Computed values

Formula; Space group; System; Theory; Remark; Result
orthorhombic KAg₃ZrSe₂S₂; Cmm2; +3% (001) biaxial strain; HSE06 hybrid DFT; -; volume 30.0 Å³ per atom
tetragonal SrCa₃Mg₄; P4/mmm; -; DFT (PBEsol); without LO-TO splitting; ω_max(Γ) 198 1/cm